DFT results

Calculations on Ga2Cu2GeSiS8 (P1) with HSE06 yield a net magnetic moment of 0.0 μB/atom.

With r2SCAN, we obtain for NbTaHf2C4 (P2/m) a density of 11.97 g/cm³, an energy above competing phases of -1 meV/atom, a cohesive energy of 8.10 eV/atom and a states at Fermi level of 0.30 per eV per atom.

With PBEsol, we obtain for RhAl2 (I4/mmm) a net magnetic moment of 0.0 μB/atom.

With r2SCAN, we obtain for Tc3W2(310) surface (P42/mnm) a surface energy of 3.1 J/m2.

With r2SCAN, we obtain for GeSi7C8(20-21) surface (P63mc) (remark: may be polar) a surface energy of 3.3 J/m2.

With r2SCAN, we obtain for Be17Hf2 (R-3m) (elements: metals) an energy of the cheapest swap of two unlike atoms of 3.90 eV.

With r2SCAN+rVV10, we obtain for Sr4GeTe2 (Pnma) a formation energy of -1.3 eV/atom.

Calculations on Ga2Ti6Ge4C3 (C2/c) with r2SCAN yield a shear modulus of 90 GPa and a Young's modulus of 222 GPa.

With r2SCAN, we obtain for NbTa2O7F (Cm) a formation energy of -3.0 eV/atom.

With r2SCAN, we obtain for GaMgAgY3K3Se3S6 (P1) a net magnetic moment of 0.0 μB/atom.

With r2SCAN, we obtain for double perovskite NbScBa2O6 a shear modulus of 101 GPa and a Young's modulus of 250 GPa.

With r2SCAN, we obtain for Zr2Sb2N (P-3m1) a bulk modulus of 44 GPa.

Calculations on ScCu2YTe4 (P2/m) (spin-paired calculation) with HSEsol yield a calculated least direct gap of 1.16 eV and a density of 6.02 g/cm³.

With r2SCAN+rVV10, we obtain for the (011) surface of Na3ScF6 (P21/c) a surface energy of 0.6 J/m2.

Calculations on Rh5NaP3 (Pnma) with r2SCAN yield a net magnetic moment of 0.0 μB/atom.

With r2SCAN+rVV10, we obtain for Hg15Ag8EuB8Se32 (P-4) a density of 7.20 g/cm³, an energy above competing phases of 63 meV/atom, a cohesive energy of 2.96 eV/atom and a states at Fermi level of 0.08 per eV per atom.

With r2SCAN+rVV10, we obtain for the (0001) surface of Cs4Mg3GeI12 (R-3m) a surface energy of 0.2 J/m2.

Calculations on a neutral oxygen vacancy in AgBa2O3 (Immm) (O-rich conditions) with r2SCAN+rVV10 yield a formation energy of 1.9 eV.

With r2SCAN+rVV10, we obtain for ThSe (I41md) a shear modulus of 42 GPa and a Young's modulus of 110 GPa.

Calculations on Co2VB4 (Immm) with r2SCAN yield a bulk modulus of 311 GPa.

Calculations on Zn2Au4Sr (I4/mmm) with r2SCAN yield a net magnetic moment of 0.0 μB/atom.

Calculations on ZnBeS2 (Pmn21) with r2SCAN yield a holes' distance to the next band at their edge of 0.61 eV, a holes' least distance to the next band, among the states near their edge of 0.13 eV and a distance from the holes' edge to the other spin's of 0.00 eV.

Calculations on WScO5 (C2/c) with r2SCAN+U yield a formation energy of -2.5 eV/atom.

Calculations on GaInCs2Se4 (C2) with r2SCAN yield a volume of 37 Å³/atom.

Calculations on TiBaF6 (R-3m) with r2SCAN yield a formation energy of -4.0 eV/atom.

With r2SCAN+rVV10, we obtain for the (112) surface of Sr5Bi3O (I4/mcm) a surface energy of 0.7 J/m2.

Calculations on CuZr27C26 (Fm-3m) (spin-paired calculation) with r2SCAN yield a density of 6.58 g/cm³, a cohesive energy of 7.53 eV/atom and a states at Fermi level of 0.181 per eV per atom.

With r2SCAN+rVV10, we obtain for the (2-1-11) surface of Sc4Zr9S24 (P-31m) a surface energy of 0.6 J/m2.

With r2SCAN, we obtain for Mn2WVSi8 (Pmmm) a bulk modulus of 201 GPa.

Calculations on orthorhombic Cu3AsS4(110) surface with r2SCAN+rVV10 yield a surface energy of 0.4 J/m2.

Calculations on HgAu7(116) surface (I4/mmm) with r2SCAN yield a surface energy of 0.8 J/m2.

With r2SCAN, we obtain for AlNi2Si(103) surface (P4/mmm) (spin-paired calculation) a work function of 4.7 eV.